## hydroxylated (101) face of α-cristobalite SiO2 with 4.9 OH nm⁻² present as single silanols, band of the antisymmetric C-H stretch of CH2 bonded to two C (one mode per cell) at the reacting site after the step O-H* + Ru(EtCp)(dmpd) → O-Ru(EtCp)* + Hdmpd (dmpd = 2,4-dimethylpentadienyl), 1.6 nm² supercell
rev-vdW-DF2 results
remark: the product may have lower forms
mean length of the bonds involved in the stretch: 1.106 Å

## β-Si3N4(0001) surface terminated with 6.0 NH2 and 6.0 NH per nm², band of the antisymmetric N-H stretch of NH2 bonded to Si (2 modes per cell) at the reacting site after the step N-MoF5* + NH3 → N-MoF4(NH2)* + HF (earlier: MoF6 binds at N-H and loses F as HF; one surface proton had also moved), 1.5 nm² supercell
GGA-PBEsol results
remark: the product may have lower forms
mean length of the bonds involved in the stretch: 1.022 Å

## clean Si(001)-(2×1) surface, band of the Si-H stretch of SiH3 bonded to Si (the higher in wavenumber of 2 such; one mode per cell) at the reacting site after the step Si2H6(g) → Si2H5* + H* (at the two atoms of one dimer (bare Si and bare C)), 2.4 nm² supercell
GGA-PBEsol results
remark: the product may have lower forms
mean length of the bonds involved in the stretch: 1.503 Å

## clean α-Al2O3(0001) surface, band of the antisymmetric Al-O stretch of O bonded to three Al and Hf (mixed with the skeletal bend at Al bonded to six O; one mode per cell) at the reacting site after the step HfCl4 → HfCl3* + Cl*, 1.4 nm² supercell
r²SCAN+rVV10 results
remark: the product may have lower forms
mean length of the bonds involved in the stretch: 1.789 Å
Cartesian interatomic force constant along the bond: 11.9 eV/Å²
contribution of the assigned motion to the band: 31 %